MoZr2WSe8 in Pmm2; rev-vdW-DF2; avg. distance from Zr to its 6 NNs 2.680 angstrom